{"compound": "Zr3AlC2 MAX phase", "system": "B at the C position, 1-in-16 replacement", "method": "HSE", "substitution energy [eV]": 1.30}
{"compound": "La3MnGaS7", "space_group": "No. 173", "system": "neutral vacant La site, vs. pure elements, 24 atoms/cell", "method": "r²SCAN", "remark": "not the ground state", "defect formation energy [eV]": 8.18}
{"compound": "ScPt2Zn", "space_group": "P63/mmc", "method": "GGA-PBEsol", "volume [Å³ per atom]": 16.7}
{"compound": "InBi4Te7", "space_group": "No. 164", "system": "W at the Bi position (site 1 of 2), dopant: W, 8.33%", "method": "r²SCAN-L", "density of states within about 0.4 eV of the Fermi level [states/eV per atom]": 0.187}
{"compound": "(110)-oriented half-Heusler GdPdBi surface", "system": "4.7 Å thick layer", "method": "HSE", "remark": "doubtful: it includes the strain energy of another functional's geometry", "surface energy [J/m²]": 1.00}
{"compound": "Ir3Al4", "space_group": "No. 166", "system": "neutral Al-on-Ir antisite defect (11-fold site), aluminum-rich, 28 atoms/cell", "method": "SG4", "remark": "doubtful: it includes the strain energy of another functional's geometry", "defect formation energy [eV]": -0.97}
{"compound": "SnGe2Si3N8", "space_group": "No. 44", "system": "neutral vacant N site (next to 1 Ge and 3 Si), vs. pure elements, 28 atoms/cell", "method": "DFT-LDA", "remark": "doubtful: it includes the strain energy of another functional's geometry", "defect formation energy [eV]": 4.64}
{"compound": "Zr4Sn", "space_group": "Imma", "system": "Y substituting for Zr (11-fold site), 6.25% Y", "method": "DFT-LDA", "density of states within about 0.4 eV of the Fermi level [states/eV per atom]": 1.168}